| Formula | Symmetry | System | Functional | Remark | Result |
|---|---|---|---|---|---|
| FeB3 | C2/m | - | DFT-r2SCAN | - | V/N 7.8 A^3/atom |
| Y2Tc2O7 | Fd-3m | - | DFT-HSE06 | - | calculated energy gap 2.89 eV |
| Mg2NbN3 | Ccc2 | - | DFT-r2SCAN | - | magnetization M 0.00 μ_B/atom |
| MnSc2AlO6 | P-6m2 | - | DFT-r2SCAN | - | V/N 10.7 A^3/atom |
| Zr2(CN2)N2 | P-3m1 | - | DFT-r2SCAN | - | formation energy per atom -1.28 eV/atom |
| TaPt2B | P-3m1 | - | DFT-r2SCAN | - | D_calc 18.21 g/cm³; energy above the convex hull of competing phases 75 meV per atom; cohesion energy 7.02 eV/atom; electronic density of states at the Fermi level N(E_F) 0.40 per eV per atom |
| Au2WTe4 | I-42m | - | r2SCAN+rVV10 | - | V/N 30.1 A^3/atom |
| ZrTcBN | Cmcm | - | DFT-r2SCAN | - | B_0 291 GPa |
| CrS2 | P-3m1 | - | r2SCAN+rVV10 | - | maximum local magnetic moment 2.43 Bohr magnetons; spontaneous magnetization 0.48 T; spin polarization ratio at the Fermi energy (absolute value) 70 %; E(lowest non-FM order) − E(FM) 45 meV per magnetic atom |
| ScIrO4 | I41md | - | DFT-r2SCAN | - | current spin polarization along the optimal direction 47 %; maximum altermagnetic splitting ΔE_max 0.47 eV; average altermagnetic spin splitting 0.136 eV; E(lowest non-altermagnetic order) − E(lowest altermagnetic order) 16.2 meV per magnetic atom |
| Hf2MoO7 | P-1 | - | r2SCAN+rVV10 | - | magnetization M 0.00 μ_B/atom |
| CaSn2O4 | Imma | (011) surface plane | DFT-r2SCAN | - | surface energy σ 0.55 J m⁻² |
| Ir2VO7 | P-1 | - | r2SCAN+rVV10 | - | formation energy per atom -1.43 eV/atom |
| Sr2TiSiO6 | Ima2 | - | the learned potential PET-MAD, at its own relaxed structure and not DFT's | - | MLIP-relaxed volume 14.06 A^3/atom; formation energy from a machine learning potential at its own optimized geometries -3.284 eV/atom; ML-potential decomposition energy (negative if stable, all structures relaxed with the same potential) 96 meV per atom |
| LuThO3F | R-3m | - | DFT-r2SCAN | - | modulus of rigidity 81 GPa; elastic modulus 211 GPa |
| Mn2FeB4 | Pmmm | - | DFT-r2SCAN | - | B_0 233 GPa |
| Rb3AsTeSeS2 | P21/c | (10-1) surface | DFT-r2SCAN | perhaps lowered by a distortion | surface energy σ 0.26 J m⁻² |
| FeOsO4 | P2/c | - | r2SCAN+U | - | D_calc 8.16 g/cm³; energy above the convex hull of competing phases 18 meV per atom |
| TiTaBi2 | Cmce | - | r2SCAN+rVV10 | - | D_calc 10.76 g/cm³; energy above the convex hull of competing phases 59 meV per atom; cohesion energy 4.68 eV/atom; electronic density of states at the Fermi level N(E_F) 0.52 per eV per atom |
| Fe3O2F5 | P21/c | - | r2SCAN+U | - | formation energy per atom -2.29 eV/atom |
| Mg2TiO3(SeO3) | P-1 | spin-unpolarized | r2SCAN+rVV10 | - | formation energy per atom -2.52 eV/atom |
| LaMnF6 | P-1 | - | DFT-HSE06 | - | calculated energy gap 4.20 eV |
| ThCN | C2/m | - | DFT-r2SCAN | - | formation energy per atom -1.14 eV/atom |
| Cu3FeGa2Rh2O9 | P-6m2 | - | r2SCAN+U+rVV10 | - | B_0 189 GPa |
| Sr2ZnGeS5 | Pbca | - | DFT-r2SCAN | - | formation energy per atom -1.41 eV/atom |
| Ni2IrO5 | Pnna | - | r2SCAN+U | - | calculated energy gap 0.00 eV |
| RuTaO5 | C2 | - | r2SCAN+rVV10 | - | maximum local magnetic moment 1.13 Bohr magnetons; spontaneous magnetization 0.00 T |
| Ca2In2O5 | Pnma | - | TASK | - | calculated E_g^dir − E_g (TASK) 0.00 eV |
| nevskite (BiSe) | - | - | r2SCAN+D4 | - | calculated energy gap 0.00 eV |
| HfNbC | Pmn21 | - | DFT-r2SCAN | - | modulus of rigidity 109 GPa; elastic modulus 278 GPa |
| CaB2SeO6 | P32 | no spin | DFT-r2SCAN | - | V/N 11.9 A^3/atom |
| LaFe2GeC | Cmcm | - | DFT-r2SCAN | - | maximum local magnetic moment 2.32 Bohr magnetons; spontaneous magnetization 0.00 T; spin polarization ratio at the Fermi energy (absolute value) 0.00 %; E(lowest non-FM order) − E(FM) -187 meV per magnetic atom |